Calculated properties

Compound, Symmetry, Functional, Largest spin moment on one atom [μB]
chromium ferrite (Fe2CrO4), "Imma, orthorhombic", r²SCAN, 3.940